First-principles data

bare β-Ga$_{2}$O$_{3}$ (010) surface, surface Ga atom (bonded to 3 O, and to Cl of the adsorbate; 0.1 Å above the adsorbate-free surface's top heavy atom; Ga-O 1.77 to 1.91 Å, Ga-adsorbate Cl 2.30 Å; one of 2 alike) beside reacted ZrCl4 (split into Cl3Zr (on Ga and O) and Cl (on Ga)), surface coverage 0.73 nm⁻² / PBEsol ΔSCF on r²SCAN+rVV10 geometries (remark: its lab check passed, but had no case like this; the surface is metastable, as it has a lower form; its calibration, in a metal, may not carry over; other products may be lower) / Ga 2p3/2 core ionization energy (relative to the vacuum level of the surface with no adsorbate, calibrated using one experimental peak) 1123.02 eV